At the PET-OMat-S (machine-learned potential) level, MgHfTe2 (P63/mmc) shows an E_f of -0.65 eV/atom.
At the TPSS level, trigonal HfZrSnTe6 (P3m1) (remark: doubtful: it includes the strain energy of another functional's geometry) shows an E_f of -0.62 eV/atom.